First-principles data

Within GAM, CrFe4Rh [F-43m] is found to have a calculated band gap of 0.00 eV.

Within HSEsol, the (100) surface of Ag8In [I4/mmm] (13.0 Å film) is found to have a calculated band gap of 0.00 eV.

Na2TcI6 [R-3] was studied in HSE06, where its calculated band gap equals 0.00 eV.

Within N12, a slab cut parallel to the (100) plane of Ca2Au2Al (slab thickness of about 15 Å, surface indexed in the ordered cell) is found to have a calculated band gap of 0.00 eV.

Within PBEsol, the (11-20) surface of InSnBi [P3m1] (3.4 Å film) is found to have a calculated band gap of 0.00 eV.

The (110) face of Nb8Ir [I4/mmm] (thickness t = 6.8 Å) was studied in HSE12s, where its calculated band gap equals 0.00 eV.

Within MS-PBEl, In3AlSb2As2 [Amm2] is found to have a calculated band gap of 0.00 eV.

Within HSE06, Ga4C3 [C2/m] is found to have a calculated band gap of 1.09 eV.

The (110) face of HfTi2C2N [I4mm] (thickness t = 8.8 Å) was studied in LDA, where its calculated band gap equals 0.00 eV.

Within PBEsol, B3 BeTe is found to have a calculated band gap of 1.79 eV. In experiments on it, the band gap is 2.8 eV (indirect).

Ca12SnSi3O4 [Im-3m] was studied in PBE0, where its calculated band gap equals 1.05 eV.

The (10-10) face of anti-NiAs-type RhB (thickness t = 5.8 Å) was studied in r2SCAN+rVV10, where its calculated band gap equals 0.00 eV.

The (10-10) surface of RhNi2Te6 [P-31m] (11.6 Å film) was studied in HSE06, where its calculated band gap equals 0.00 eV.

Within PBEsol, Ni3B [I-42m] is found to have a calculated band gap of 0.00 eV. Experimentally, Ni3B (Pnma) has a band gap of 0 eV (a metal, no gap).

Na2ScSbSe4 [P2/m] was studied in DD-r2SCANH, where its calculated band gap equals 1.99 eV.

Within v2-sregTM, In2AlSb3 [Cm] is found to have a calculated band gap of 0.00 eV.

Within HSE06, Li2O [P42/mnm] is found to have a calculated band gap of 5.21 eV. Experiment gives Li2O (Fm-3m) a band gap of 8.0 eV (single crystal).

Within BEEF-vdW, VGe2 [P6222] is found to have a calculated band gap of 0.00 eV.

Within LDA, HfZr2S6 [R-3] is found to have a calculated band gap of 0.92 eV.

Within HSE06, the (11-20) surface of VPdS2 [P-6m2] (6.1 Å film) is found to have a calculated band gap of 0.00 eV.

Within HSE06, the (110) face of Ca5Ag [P4/mmm] (thickness t = 5.3 Å) is found to have a calculated band gap of 0.00 eV.

NaTbS2 [R-3m] was studied in PBEsol+SOC (remark: doubtful: the gap is so narrow that the bands may be crossed or inverted), where its calculated band gap equals 0.04 eV.

Within HSE06, the (11-20) face of NbTi2C3 [P-3m1] (thickness t = 9.2 Å) is found to have a calculated band gap of 0.00 eV.

Within HSE12, the (001) face of FeGeO3 clinopyroxene [C2/c] (thickness t = 10.0 Å) is found to have a calculated band gap of 2.42 eV.